First-principles data

According to r2SCAN+D3(BJ), V10InGa in C2/m has an enthalpy of formation of -0.06 eV/atom. At the r2SCAN+SOC level, BaPdZn2 in R3m shows an enthalpy of formation of -0.46 eV/atom. According to mBEEF, TaSi in I41/amd has an enthalpy of formation of -0.10 eV/atom. At the GGA-PBEsol level, Cd2Zn3SSe4 in R3m shows an enthalpy of formation of -0.63 eV/atom. According to r²SCAN, YZn2SbO6 in R3 has an enthalpy of formation of -2.19 eV/atom. At the GGA-PBEsol level, TiHgSe2 in R3m shows an enthalpy of formation of -0.82 eV/atom. According to r²SCAN, MgYIr2Ge2 in P-3m1 has an enthalpy of formation of -0.71 eV/atom. At the r²SCAN level, InAl3O6 in Cm shows an enthalpy of formation of -2.87 eV/atom.